1. CuPtY2 (Pmc21): r2SCAN meta-GGA plasma frequency 3.30 eV, rms Fermi velocity 3.90 ×10⁵ m/s, resistivity times mean free path 18.6 ×10⁻¹⁶ Ω m², lowest plasma frequency 2.89 eV, highest plasma frequency 3.71 eV, resistivity times mean free path along best axis 14.4 ×10⁻¹⁶ Ω m²
2. Fe3Sm2Si5 (P4/mnc): r2SCAN meta-GGA mean Bader basin volume (Sm) 17.0 Å³, mean Bader basin volume (Fe) 12.9 Å³, mean Bader basin volume (Si) 15.9 Å³
3. GaNiS2 (R3m): r2SCAN meta-GGA net magnetic moment 0.0 μB per atom
4. MnNi5 (Cm): r2SCAN meta-GGA site moments (Mn) 3.55 μB
5. LiSr2Pt2Al (Ibam): r2SCAN meta-GGA mean Bader charge (Li) 0.86 e, mean Bader charge (Sr) 1.31 e, mean Bader charge (Pt) -2.60 e, mean Bader charge (Al) 1.74 e
6. AgSnO5As (C2/c): r2SCAN meta-GGA mean Bader charge (Ag) 0.73 e, mean Bader charge (Sn) 2.65 e, mean Bader charge (As) 2.85 e, mean Bader charge (O) -1.25 e
7. Sn2Mg (Fddd): r2SCAN meta-GGA states at the Fermi level per eV per atom of its element (Sn 5s) 0.079, states at the Fermi level per eV per atom of its element (Sn 5p) 0.46
8. ZnK2Te2 (Ibam): r2SCAN+rVV10 hole mass (along a) 1.5 m_e, hole mass (along b) 1.7 m_e, hole mass (along c) 3.6 m_e